Calculated properties

## orthorhombic TiIrGe (space group Pnma), at the r2SCAN equilibrium geometry, lattice constants ordered b < a < c
r2SCAN + spin-orbit coupling results
resistivity–mean free path product for transport along a, constant-λ approximation: 24.7 ×10⁻¹⁶ Ω m²
ρλ along the b axis at constant λ: 20.3 ×10⁻¹⁶ Ω m²
c-axis ρ₀λ figure of merit in the constant-mean-free-path approximation: 13.5 ×10⁻¹⁶ Ω m²
ρλ product (constant mean free path, from the direction-averaged conductivity): 18.3 ×10⁻¹⁶ Ω m²

## free pair of neutral carbon and gallium atoms, most stable electronic state found
scalar-relativistic r2SCAN results
HOMO level at 0.125 Å separation: -2.52 eV
HOMO level at 0.15 Å separation: -3.51 eV
HOMO level at 0.2 Å separation: -3.71 eV
HOMO level at 0.25 Å separation: -3.40 eV
HOMO level at 0.3 Å separation: -3.18 eV
HOMO level at 0.35 Å separation: -3.33 eV

## adsorbed HI + adsorbed F → adsorbed HF + adsorbed I over Mo(110)
rev-vdW-DF2 results
remark: this method missed its lab check
ETS − EIS, with the reactants adsorbed separately as the initial state: 0.04 eV

## the aqueous cleavage of the Si-N bond of Si(NH2)2-NH in the ring Si(NH2)2NH(SiH2NH) (a cluster model of silicon nitride) by water, 3 further explicit waters, in pure water, associative path
LC-ωPBE-D3(BJ)/SMD//B3LYP-D4 results
remark: this method missed its lab check; in ωB97M-V/SMD it lies below a neighboring minimum, so is no barrier from that side
TS3 free energy vs. free reactants (H transfer with Si-N bond rupture, 25 °C): -25.7 kJ/mol

## Al(CH3CH(CH2)CH3)Cl adsorbed on Al-terminated γ-TiAl(110)
RPBE//rev-vdW-DF2 results
remark: the same calculation in rev-vdW-DF2 missed its lab check
formation energy taking Al(s), CH₄(g), HCl(g) and H₂(g) as the reference states: 1.41 eV

## near-interface oxygen vacancy in a-HfO₂/a-SiO₂, 2.0 Å into the amorphous HfO2 from interface 1, total charge +2, reaction: H in the O vacancy + H on a nearby anion → the vacancy + H2
r2SCAN + transition-state theory with a kT/h prefactor results
remark: one path at one site in one model; may include a change elsewhere in the stack; not checked against measurements
log10 of the ZPE-corrected forward rate constant in s⁻¹ at 125 °C: 3.0
log10 of the ZPE-corrected forward rate constant in s⁻¹ at 400 °C: 7.3

## free pair of neutral sulfur and technetium atoms, lowest-energy state found, classical scattering from the repulsive branch, as a function of c.m. collision energy
scalar-relativistic Hartree-Fock results
remark: not checked against measurements
MTCS at 100 eV: 3.85 Å²
MTCS at 300 eV: 2.36 Å²
MTCS at 1000 eV: 1.20 Å²
MTCS at 3000 eV: 0.575 Å²

## MgO (space group Fm-3m), vacancy of Mg next to interstitial H, charge +1, spin 1, about Cs symmetry, nucleus: O with 5 Mg at 2.12 to 2.23 Å, 2.96 Å from the atom with the most spin
r2SCAN on HSE06 geometries results
remark: HSE06, which gave the structure, may spread the hole too far; in a test radical the isotropic part was over 25% off the all-electron value
Fermi contact hyperfine coupling a_iso of ¹⁷O: -33.1 MHz
A_dip(¹⁷O) (A∥ = A_iso + 2A_dip): -39.3 MHz

## hydroxylated (1̄11)-oriented monoclinic HfO₂ surface with 2.3 × 10¹⁴ terminal and 2.3 × 10¹⁴ bridging OH per cm², band of the antisymmetric Mo-O stretch of O bonded to Hf and Mo (mixed with the bend of OH bonded to two Hf; 3 modes per cell) at the reacting site after the step O-H* + MoO2Cl2 → O-MoO2Cl* + HCl, lateral cell size 1.3 nm²
rev-vdW-DF2 results
remark: such values missed their lab check in r2SCAN+rVV10; the product may have lower forms
harmonic vibrational frequency (intensity-weighted average): 808 cm-1

## one In atom on free-standing monolayer 1T-PtSe2 with one Se vacancy in the upper face
HSE06+rVV10 on r2SCAN+rVV10 geometries results
remark: not checked against measurements; may not be converged; the highest hop lies on one face, not in the crossing
penetration barrier from above, relative to the landing site: 1.64 eV
crossing barrier from the lower face to the upper face, with the landed adatom as initial state: 1.00 eV
permeation barrier across the sheet, referenced to the lowest-energy site: 1.82 eV

## a-In–Ga–Zn–O with cation ratio In:Ga:Zn = 2:2:1, Ga atom (neighbours O at 1.82, 1.82 and 1.91 Å; H at 1.54 Å; nearest metal In at 3.01 Å; 1.54 Å from the defect) at interstitial H (charge -1; as H on metal; nearest metals Ga at 1.5 Å, Ga at 2.5 Å, In at 2.6 Å, In at 3.0 Å and In at 3.1 Å)
r2SCAN results
remark: such values missed their lab check; a learned potential made the glass; usually not the lowest form at this charge; includes a lasting rearrangement of the glass
⁷¹Ga quadrupolar coupling constant C_Q: 26.8 MHz
asymmetry parameter η of the electric field gradient tensor: 0.78

## Cu on Ir(111)-supported pseudomorphic bilayer Pt (one adatom)
r2SCAN+rVV10 results
remark: the added element's arrangement is assumed
closest Pt separation at the energetically most favourable adsorption site: 2.48 angstrom
adatom z coordinate at its ground-state site, with the clean surface's topmost atom at z = 0: 1.91 angstrom
Bader charge at the lowest-energy site: 0.41 e
abs(ms) of the adatom from Hirshfeld partitioning, lowest-energy adsorption site: 0.00 μ_B
ΔE_hcp-fcc: 0.044 eV

## an isolated pair of neutral Te and Tl atoms, lowest electronic state found, head-on collision, by centre-of-mass energy
scalar-relativistic Hartree-Fock results
remark: not checked against measurements; lacks spin-orbit coupling, which matters here
distance of closest approach at 1 eV: 2.208 angstrom
distance of closest approach at 3 eV: 2.072 angstrom
distance of closest approach at 10 eV: 1.846 angstrom
distance of closest approach at 30 eV: 1.592 angstrom
distance of closest approach at 100 eV: 1.301 angstrom

## interstitial molecular O₂ in amorphous gallium zinc oxide (Ga:Zn = 1:1), at a void-edge site hosting molecular O₂ (S = 1) at q = 0, neither O coordinated to a metal, EF = EC, O₂ gas reference
HSE06 results
remark: a learned potential made the glass; not checked against measurements, and a related check on crystals missed; without dispersion; one site in one model; includes a lasting rearrangement of the glass
defect formation energy E^f[X^q] for q = -2: -0.99 eV

## reactant complex of the gas-phase reaction Al(CH3CH(CH3)O)(CH3)2 + cyclo[OSiH2OSiH2OSiH2OSiH2] → Al(OSiH2OSiH2OSiH2OSiH2OCH(CH3)2)(CH3)2, singlet; second reactant: a molecular model of a siloxane ring of four Si; surface modeled: silica
ωB97M-V//ωB97X-D3(BJ) results
remark: not checked against measurements
298 K enthalpy referenced to the isolated reactants: -75.9 kJ/mol

## free pair of neutral boron and vanadium atoms, most stable electronic state found, E = 0 for the dissociated atoms
scalar-relativistic ωB97M-V results
remark: not checked against measurements
interatomic potential at 0.1 Å: 8468.6 eV
interatomic potential at 0.125 Å: 5947.7 eV
interatomic potential at 0.15 Å: 4388.0 eV
interatomic potential at 0.2 Å: 2588.9 eV
interatomic potential at 0.25 Å: 1623.0 eV
interatomic potential at 0.3 Å: 1067.0 eV

## cleavage of the AsO₂–Br bond in gas-phase AsO₂Br
r2SCAN-D4//ωB97X-D3(BJ) results
remark: not checked against measurements
bond cleavage energy at 0 K: 2.10 eV

## a-InGaZnO₄, Zn atom (bonded to 4 O at 1.91 to 2.07 Å), defect-free, melt-quenched sample 1
r2SCAN results
remark: such values missed their lab check; a learned potential made the glass
nuclear quadrupole coupling constant C_Q of ⁶⁷Zn: 15.3 MHz
asymmetry parameter η of the electric field gradient tensor: 0.66

## adsorbate-free W(110), C atom (in CO; bonded to O, and to 3 W of the surface) of the adsorbed product of the step W(CO)6 → W(CO)5* + CO*, surface coverage 0.88 nm⁻²
r2SCAN on r2SCAN+rVV10 geometries results
remark: the product may have lower forms
Bader effective charge of carbon in the ground state: 0.05 e
C Bader charge (core-hole state, incl. hole charge): -0.55 e
adsorbate Bader electron gain in the core-hole state (overstates charge transfer): 1.10

## (La, Na) co-doped SrTiO₃ perovskite (1 La and 1 Na on Sr sites per 4 f.u.), lowest in energy of the arrangements tried, cell shape and volume relaxed, space group P1
DD-PBE0 on r2SCAN+rVV10 geometries results
remark: not checked against measurements; its symmetry isn't settled
theoretical electronic band gap: 3.56 eV

## wurtzite Al0.75Sc0.25N with Mg on 4.17% of the cation sites and Zr on 4.17% of the cation sites, stress-free, one quasi-random Al32Sc12Zr2Mg2N48 cell
HSE06 results
remark: not checked against measurements
a lattice parameter: 3.258 angstrom
unit-cell parameter c: 5.003 angstrom

## gaseous Zn(iPr)2, name: diisopropylzinc
binary-encounter-Bethe (BEB) theory on Hartree-Fock orbitals with an ωB97M-V threshold results
remark: not checked against measurements
electron-impact total ionization cross section (TICS) at 10 eV: 0.383 Å²
electron-impact total ionization cross section (TICS) at 12 eV: 0.962 Å²
electron-impact total ionization cross section (TICS) at 15 eV: 2.67 Å²
electron-impact total ionization cross section (TICS) at 20 eV: 6.92 Å²
electron-impact total ionization cross section (TICS) at 30 eV: 13.1 Å²
electron-impact total ionization cross section (TICS) at 50 eV: 18.2 Å²

## gas-phase reaction Ga(nPr)Cl2 → GaHCl2 + propene
transition-state theory on r2SCAN-D4//PBE0-D3(BJ) results
remark: not checked against measurements
log10 of the high-pressure-limit unimolecular rate constant k∞ in s⁻¹ at 200 °C: -5.8
log10 of the high-pressure-limit unimolecular rate constant k∞ in s⁻¹ at 300 °C: -2.5
log10 of the high-pressure-limit unimolecular rate constant k∞ in s⁻¹ at 400 °C: -0.2

## PH3 adsorbed on hydroxylated α-Al2O3(0001), with 15.3 bridging OH per nm², coverage 0.73 per nm², intact
ωB97M-V//r2SCAN+rVV10 results
remark: not checked against measurements
electronic adsorption energy ΔE_ads, exothermic negative: -0.33 eV